When one impact of a neutral 50 eV Ar atom on Si(100)-(2×1):Cl with one Cl per dimer Si atom (incident at 30° from the normal, on a line that passes 1.19 Å from Cl 1.9 Å above the top and 1.03 Å from Si 1.2 Å below the top, slab at 0 K, depths below the host's highest atom, negative above it) is calculated with r2SCAN molecular dynamics (remark: one trajectory, not a mean), the projectile kinetic energy at 23.1 fs is 32.43 eV, the projectile kinetic energy at 28.3 fs is 33.14 eV, the projectile kinetic energy at 60.5 fs is 4.53 eV, the projectile kinetic energy at 132.5 fs is 0.89 eV, the projectile kinetic energy at 211.2 fs is 1.39 eV and the projectile kinetic energy at 298 fs is 2.16 eV.

We ran r2SCAN molecular dynamics on one impact of a neutral 75 eV Ar atom on Ru(0001) without adsorbates (incidence along the surface normal, impact parameter 0.77 Å with respect to first-layer Ru and 1.30 Å with respect to Ru at 2.0 Å depth, surface temperature 0 K, depth counted downward from the top host atom) (remark: one trajectory, not a mean) and found that its projectile kinetic energy at 19.6 fs is 26.92 eV, its projectile kinetic energy at 25 fs is 26.92 eV, its projectile kinetic energy at 42.8 fs is 12.13 eV, its projectile kinetic energy at 59.3 fs is 14.35 eV, its projectile kinetic energy at 74.7 fs is 15.08 eV and its projectile kinetic energy at 89.9 fs is 15.06 eV.

When one impact of a neutral 25 eV H atom on amorphous SiO₂ covered with Si-CH₃ at 4.1 per 100 Å² (polar angle 0°, incoming line 0.98 Å from H (1.2 Å above top) and 1.54 Å from H (1.4 Å above top), 0 K substrate, depths below the host's highest atom, negative above it) is calculated with r2SCAN molecular dynamics (remark: one trajectory, not a mean; a learned potential made the glass), the projectile kinetic energy at 5.7 fs is 23.51 eV, the projectile kinetic energy at 6.6 fs is 23.89 eV, the projectile kinetic energy at 11.2 fs is 24.51 eV, the projectile kinetic energy at 15.9 fs is 21.08 eV, the projectile kinetic energy at 17.5 fs is 13.88 eV and the projectile kinetic energy at 19.3 fs is 18.97 eV.